First-principles data

Task: estimate the DFT-r2SCAN result for a (010)-oriented surface of orthorhombic scandium nickel borocarbide (ScNi$_2$B$_2$C) (No. 63) (no spin).
Answer: work function φ 5.4 eV

Task: estimate the OFR2 result for tetragonal Cu$_{13}$Al$_2$SnS$_{16}$ (No. 121).
Answer: magnetic moment per atom 0.0 μB/atom

Q: What does Boltzmann equation in r²SCAN+rVV10 give for tetragonal InGa$_2$AlSb$_4$ (No. 121) (temperature: 300)?
A: The κ$_l$,avg (300 K, phonon BTE, r2SCAN) is 17.35 W/m-K, the lattice thermal conductivity along the least conductive direction at 300 K (BTE, r2SCAN) is 15.58 W/m-K, the κ$_L$ anisotropy (max/min) at 300 K from the r²SCAN phonon BTE is 1.17, the ⟨Γ/ω⟩ (phonon BTE, r2SCAN, 300 K) is 0.57 % and the fractional contribution of intermode tunnelling to κ$_{ph}$ at T = 300 K from the phonon Boltzmann equation in r2SCAN is 0.58 %.

Task: estimate the DFT-r2SCAN result for CaBiF6 (R-3).
Answer: theoretical band gap 0.3 eV

Q: What does r²SCAN+rVV10 give for monoclinic Dy$_5$Se$_6$S (No. 12)?
A: The atomic volume is 25 A^3/atom.

Q: What does r²SCAN+rVV10 give for monoclinic KCdBSe$_3$ (No. 9)?
A: The magnetic moment per atom is 0.0 μB/atom.

Q: What does DFT-r2SCAN give for MoO3 (P21)?
A: The formation energy per atom is -2.1 eV atom⁻¹.
In experiments on MoO3 (Pnma), the formation enthalpy is -744.6 kJ/mol (298 K).

Q: What does r²SCAN+rVV10 give for trigonal Sc$_2$Ti$_5$Ge$_2$N$_{10}$ (No. 164)?
A: The smallest eigenvalue of the plasma frequency tensor is 0.26 eV, the second-largest principal plasma energy ħω_p as a fraction of the largest is 1, the solar absorptivity of a planar surface is 48 %, the visible light transmission (VLT) at 10 nm film thickness is 78 %, the plasmonic quality factor −ε$_1$/ε$_2$ at 633 nm is 0.00 and the spectral reflectance at 633 nm is 7 %.

Task: estimate the a device simulation on DFT inputs result for KNaIn2O4 (R-3m) (wavelength: 248, thickness: 2000, diameter: 50, bias: 3, gap: HSE06, bands: semilocal, hole mobility: 1) (remark: with an input set by hand).
Answer: hole mobility in the photodiode 1.0 cm2/V·s

Task: estimate the DFT-r2SCAN result for orthorhombic Bi$_2$TeS$_2$ (No. 62).
Answer: formation energy per atom -0.3 eV atom⁻¹

Task: estimate the DFT-r2SCAN result for MnPt2Be2 (Immm).
Answer: maximum local magnetic moment 4.07 μ_B, volume magnetization μ$_{0M}$ 0.00 T, Fermi-level spin polarization magnitude 0.00 % and E(lowest non-FM order) − E(FM) -92 meV per magnetic atom

Q: What does DFT-r2SCAN give for orthorhombic SrSnN$_2$ (No. 19)?
A: The shear modulus G is 45 GPa and the Young modulus is 115 GPa.

Task: estimate the DFT-r2SCAN result for orthorhombic CsCuS$_2$ (No. 63).
Answer: energy above the convex hull of competing phases 51 meV per atom

Task: estimate the r²SCAN with independent particles and HSE06's gap, where absorption reaches 1 per μm result for triclinic yttrium tungstate (Y$_2$W$_3$O$_{12}$) (No. 2) (gap: HSE06, wavelength: 420, thickness: 500) (remark: by direct transitions alone, 0.13 eV above the indirect gap).
Answer: optical absorption edge taken at α = 1 μm⁻¹ 5.89 eV

Task: estimate the DFT-r2SCAN result for tetragonal ScSbTe (No. 129).
Answer: shear modulus G 32 GPa and Young modulus 84 GPa

Task: estimate the strained cells' levels (r²SCAN, without spin-orbit coupling) result for cubic gold(I) sulfide (Au$_2$S) (No. 224) (temperature: 600, bands: hse06, carriers: holes, doping: 19).
Answer: deformation potential E$_{def}$ of the valence band 2.9 eV

Task: estimate the DFT-r2SCAN result for rhombohedral Sc$_2$PtB$_3$C$_3$Bi (No. 146).
Answer: formation energy per atom -0.5 eV atom⁻¹

Q: What does Boltzmann equation in r²SCAN give for cubic LaPtSb (No. 216) (temperature: 300)?
A: The ⟨Γ/ω⟩ (phonon BTE, r2SCAN, 300 K) is 12.47 %.

Task: estimate the r²SCAN+rVV10 result for Hf2O3Se (P21).
Answer: compression modulus 152 GPa

Task: estimate the DFT-r2SCAN result for TiRh2Be (Fm-3m).
Answer: formation energy per atom -0.9 eV atom⁻¹

Q: What does DFT-r2SCAN give for the (20-1) surface of Si16BC14N (P1) (remark: may be polar)?
A: The surface formation energy is 3.7 J/m2.

Task: estimate the DFT-r2SCAN result for Nb3Cu (P4/nmm).
Answer: shear modulus G 36 GPa and Young modulus 101 GPa

Task: estimate the DFT-r2SCAN result for orthorhombic Ra$_2$Pd$_2$Au (No. 63).
Answer: compression modulus 42 GPa

Task: estimate the r²SCAN+rVV10 result for orthorhombic scandium disilicate (Sc$_2$Si$_2$O$_7$) (No. 62).
Answer: formation energy per atom -3.4 eV atom⁻¹